DFT results

1L-MgPSe₃/1L-BiTeCl
functional: r2SCAN+rVV10
binding energy E_b: 10.0 meV Å⁻²
interlayer spacing: 3.42 angstrom
interface dipole energy: 0.0356 eV

a-ZrO₂ covered by TaN
functional: r2SCAN meta-GGA
remark: a learned potential made the glass
Φ_m,vac (separated metal slab): 3.91 eV
unrelaxed work of separation: 3.18 J/m^2

P63/mmc La(0001) on R-3c Al2O3(0001)
functional: r2SCAN+rVV10 with HSE06 band edges
remark: this method failed a lab check: a barrier's change between two metals on one substrate
n-type Schottky barrier height: 3.48 eV
p-type Schottky barrier height: 4.72 eV

1L-SnSe₂/1L-WSSe
functional: HSE06 with r2SCAN's spin-orbit shift
remark: unreliable, as it has next to no gap
calculated band gap E_g of WSSe: 1.90 eV
calculated band gap E_g of SnSe₂: 1.45 eV

rhombohedral RbDyO₂(0001) with an orthorhombic Mg₂SiO₄(100) overlayer
functional: r2SCAN+rVV10 with HSE06 band edges
remark: 4f levels left out
VBO (Mg₂SiO₄ relative to RbDyO₂): -3.61 eV
CBO (Mg₂SiO₄ relative to RbDyO₂): -1.86 eV

orthorhombic Sr₂SnS₄(100)/tetragonal MnO₂(100)
functional: r2SCAN+rVV10
work of separation: 0.484 J/m^2
shortest interfacial contact distance: 2.39 angstrom
interface dipole potential: -2.49 eV

1L-MoSeS/1L-HgI₂
functional: r2SCAN+rVV10 with HSE06 band edges
remark: this method failed a lab check: barrier for holes
VBO (HgI₂ relative to MoSeS): -0.149 eV

tetragonal BaS₃(101) with a 4H-CdBr₂(0001) [4H polytype] overlayer
functional: r2SCAN+rVV10 with HSE06 band edges
VBO (CdBr₂ relative to BaS₃): -2.95 eV
CBO (CdBr₂ relative to BaS₃): -1.51 eV

fcc Pt(111) on top of orthorhombic Na₂PtO₂(011)
functional: r2SCAN+rVV10 with HSE06 band edges
remark: this method failed a lab check: a barrier's change between two metals on one substrate
n-type Schottky barrier height: 2.39 eV
p-type Schottky barrier height: 0.799 eV

cubic GaN(110)/tetragonal Si₃Ge(112) [diamond structure (110)]
functional: r2SCAN+rVV10
work of separation: 2.08 J/m^2
shortest interfacial contact distance: 1.80 angstrom
interface dipole potential: -0.739 eV

cubic PbS(100)/trigonal Hf₂N₂S(0001)
functional: r2SCAN+rVV10
work of separation: 0.676 J/m^2
shortest interfacial contact distance: 2.63 angstrom
interface dipole potential: -0.985 eV

BeZr₃B₅ (Cmcm)
functional: r2SCAN meta-GGA
net magnetization: 0.00 Bohr magnetons per atom

BeTe(110) contacted by V
functional: r2SCAN meta-GGA
specific interfacial energy: 1.05 J/m^2

Sc on GaP(110)
functional: r2SCAN meta-GGA
specific interfacial energy: -2.86 J/m^2

M'-GdTaO₄(010)/tetragonal SrWO₄(112)
functional: r2SCAN+rVV10
work of separation: 1.13 J/m^2
shortest interfacial contact distance: 2.32 angstrom
interface dipole potential: 0.303 eV

hexagonal AlN(101̄0)/marcasite-type OsSb₂(101), lattice match 2
functional: r2SCAN+rVV10
work of separation: 1.62 J/m^2
shortest interfacial contact distance: 2.12 angstrom
interface dipole potential: -0.291 eV

cubic La(111)/cubic CaF₂(111)
functional: r2SCAN+rVV10
shortest interfacial contact distance: 2.60 angstrom
interface dipole potential: 1.44 eV

HfPa₂SiN₂ (I4₁/amd)
functional: r2SCAN meta-GGA
shear modulus μ: 103 GPa
Young modulus: 265 GPa

hexagonal AgCoO₂(0001)/tetragonal PtS(101)
functional: r2SCAN+rVV10
work of separation: 1.59 J/m^2
shortest interfacial contact distance: 2.69 angstrom
interface dipole potential: -0.958 eV

Ir3ZnGa2 (P4/mmm)
functional: GGA-PBEsol
formation energy from the elements: -0.37 eV/atom

AlGaAs₂(001) contacted by Re
functional: r2SCAN with HSE06 band edges
remark: this method failed a lab check: a barrier's change between two contacts on one III–V crystal; this method failed a lab check: a barrier's change between two nitrides or other such compounds on Si or Ge
n-type Schottky barrier height: 1.05 eV
p-type Schottky barrier height: 0.693 eV

Os₂DySiC (Cmcm)
functional: r2SCAN meta-GGA
remark: 4f moments left out
net magnetization: 0.00 Bohr magnetons per atom

orthorhombic SrGd₂O₄(100)/monoclinic Zn₂V₂O₇(021)
functional: r2SCAN+rVV10
work of separation: 0.665 J/m^2
shortest interfacial contact distance: 1.84 angstrom
interface dipole potential: -1.47 eV

tetragonal Mo₅Ge₃(100)/rhombohedral AlF₃(011̄2)
functional: r2SCAN+rVV10
remark: this method failed a lab check: work of separation
work of separation: 0.416 J/m^2

monoclinic InNbO₄(010)/monoclinic Ta₂O₅(110), lattice match 3
functional: r2SCAN+rVV10
work of separation: 1.23 J/m^2
shortest interfacial contact distance: 2.03 angstrom
interface dipole potential: 0.102 eV

Al₆Hg₄Te₁₃ (I4̄3m)
functional: HSE06 hybrid DFT
calculated minimum direct energy gap: 0.63 eV
calculated band gap including spin-orbit coupling: 0.64 eV

Fm-3m Ir(110) on Im-3m Mo(110)
functional: r2SCAN+rVV10
work of separation: 5.95 J/m^2
shortest interfacial contact distance: 2.52 angstrom
contact potential difference Φ(Ir) − Φ(Mo): 0.350 eV

junction between β-Ga₁.₇₅In₀.₂₅O₃ and β-Ga₀.₅Al₁.₅O₃, coherently strained to (010)-oriented β-Al₀.₅Ga₁.₅O₃
functional: a dielectric-dependent hybrid with spin–orbit coupling
remark: this method failed a lab check: barrier for holes
VBO (β-Ga1.75In0.25O3 relative to β-Ga0.5Al1.5O3): 0.120 eV

GaSe(0001) (P6₃/mmc) with a cubic CaF₂(111) overlayer
functional: r2SCAN+rVV10 with HSE06 band edges
VBO (CaF₂ relative to GaSe): -4.06 eV
CBO (CaF₂ relative to GaSe): 3.64 eV

Fddd TiSi2(001) on Pm-3m BaSnO3(100), fit 3
functional: r2SCAN+rVV10
shortest interfacial contact distance: 1.71 angstrom
interface dipole potential: 0.101 eV

tetragonal GeO₂(100) with an orthorhombic Al₄CO₄(010) overlayer
functional: r2SCAN+rVV10 with HSE06 band edges
VBO (Al₄CO₄ relative to GeO₂): 0.101 eV
CBO (Al₄CO₄ relative to GeO₂): 1.56 eV

tetragonal Sr₄As₂O(001) with a SiO₂(001) (P4₁2₁2) overlayer
functional: r2SCAN+rVV10 with HSE06 band edges
VBO (SiO₂ relative to Sr₄As₂O): -5.49 eV
CBO (SiO₂ relative to Sr₄As₂O): 0.315 eV